Task: estimate the the study of doping limits (r2SCAN, against HSE06's band edges) result for AgCd2InS4 in I-42m, tetragonal.
Answer: EC − EF at the n-type doping limit 0.05 eV and p-type Fermi-level pinning energy above the valence-band maximum 0.67 eV

Q: What does the study of doping limits (r2SCAN, against HSE06's band edges) give for PSbSnZn in Cc, monoclinic?
A: The EC − EF at the n-type doping limit is 0.149 eV and the p-type Fermi-level pinning energy above the valence-band maximum is -0.29 eV.

Q: What does the study of doping limits (r2SCAN+rVV10, against HSE06's band edges) give for CdGeTe4Tl2 in I-42m, tetragonal?
A: The EC − EF at the n-type doping limit is 0.01 eV and the p-type Fermi-level pinning energy above the valence-band maximum is -0.09 eV.

Task: estimate the the study of doping limits (r2SCAN, against HSE06's band edges) result for Ag2BGaO4 in I-4, tetragonal.
Answer: EC − EF at the n-type doping limit 0.53 eV and p-type Fermi-level pinning energy above the valence-band maximum 0.08 eV